| Crystal | Symmetry | Theory | Remark | Energy of mixing from Fe8N and Ga8N in the I4/mmm structure [meV/atom] |
|---|---|---|---|---|
| Ga3Fe5N | I4mm | PBEsol | doubtful: the cell and its end members may not have kept one structure | -188.9 |